Calculated properties

When ScInO3 [R-3] is calculated with DFT-HSE06, the least vertical distance from the electrons' band to the next, near its edge, in HSE06, up to 5 eV is 2.05 eV.
When monoclinic SiO(SO4) [C2/c] is calculated with DFT-HSE06, the least vertical distance from the electrons' band to the next, near its edge, in HSE06, up to 5 eV is 1.41 eV.
When monoclinic GaPO4 [P2/c] (carriers: electrons) is calculated with DFT-HSE06, the least vertical distance from the electrons' band to the next, near its edge, in HSE06, up to 5 eV is 1.27 eV.
When monoclinic BaGeSiO5 [P2_1/m] (carriers: electrons) is calculated with DFT-HSE06, the least vertical distance from the electrons' band to the next, near its edge, in HSE06, up to 5 eV is 0.71 eV.
We ran DFT-HSE06 on monoclinic Al4Ge3O12 [C2/c] and found that its least vertical distance from the electrons' band to the next, near its edge, in HSE06, up to 5 eV is 1.44 eV.
When monoclinic ZnGeO3 [C2/c] is calculated with DFT-HSE06, the least vertical distance from the electrons' band to the next, near its edge, in HSE06, up to 5 eV is 2.99 eV.
We ran DFT-HSE06 on monoclinic Ga2Ge2O7 [C2/c] (carriers: electrons) and found that its least vertical distance from the electrons' band to the next, near its edge, in HSE06, up to 5 eV is 2.37 eV.
We ran DFT-HSE06 on Ca3MgCdO5 [Cm] and found that its least vertical distance from the electrons' band to the next, near its edge, in HSE06, up to 5 eV is 2.67 eV.
When orthorhombic BaSi4O9 [Ama2] (carriers: electrons) is calculated with DFT-HSE06, the least vertical distance from the electrons' band to the next, near its edge, in HSE06, up to 5 eV is 1.15 eV.
We ran DFT-HSE06 on SbO(PO4) [C2/c] and found that its least vertical distance from the electrons' band to the next, near its edge, in HSE06, up to 5 eV is 2.58 eV.
When orthorhombic CaAlB3O7 [Cmme] is calculated with DFT-HSE06, the least vertical distance from the electrons' band to the next, near its edge, in HSE06, up to 5 eV is 0.49 eV.
When monoclinic Sc2Ga4O9 [C2/m] is calculated with DFT-HSE06, the least vertical distance from the electrons' band to the next, near its edge, in HSE06, up to 5 eV is 0.74 eV.